{"compound": "In3PAs2", "space_group": "Pm", "system": "Pm order with 50% unlike pairs", "method": "PET-OMat-S (machine-learned potential)", "energy relative to the Pm order with 44% unlike pairs [meV/atom]": 0.767}